Mn12Ge5 in R32, (0001) surface by r²SCAN => γ_surf 1.5 J m⁻²
Gd2CoOs3Ge4 in P-4m2, no. 115 by r²SCAN (remark: with spin-orbit coupling) => signed distance to the hull of all other phases (positive above) 32 meV per atom